First-principles data

Crystal, Space group, Theory, Formation energy [eV per atom]
SnGeO2, P21, vdW-DF3-opt2, -1.4
PtRbGe2Sb, "I4mm, No. 107", r²SCAN+rVV10, -0.3